| Crystal | Symmetry | Case | Method | Remark | Rigid ΔW_sep per Cu atom (doped minus pure crystal) [eV] | Maximum traction under rigid separation (estimated at the r2SCAN peak-traction opening) [GPa] | Relative change in maximum cleavage stress with respect to the pristine crystal, estimated at the separation where the r²SCAN traction peaks [%] |
|---|---|---|---|---|---|---|---|
| TiN | Fm-3m | cleavage through a sheet of Cu on Ti sites in the (100) plane, 2.79 Cu per nm² or 1 per 4 primitive cells of the plane, neutral cell, cut between atomic planes 2.12 Å apart, with Ti and N outermost on both sides | RPBE on rescaled r2SCAN geometries | not checked against measurements | -0.53 | 24.2 | -10.3 |